Within CCSD(T)//ωB97X-D3(BJ), AlH2F + SiH4 → AlH3 + SiH3F (gas-phase ligand exchange) (remark: not checked against measurements; the saddle lies below the separated products) is found to have an activation enthalpy at 298 K relative to the separated reactants on the singlet surface of 55.7 kJ/mol.

Within PBEsol on r2SCAN geometries, substitutional Sb on the Ta site in amorphous Ta50N32O18 (mean over sites) (remark: not checked against measurements; a learned potential made the glass) is found to have a substitution energy relative to bulk Sb and bulk Ta of 2.94 eV.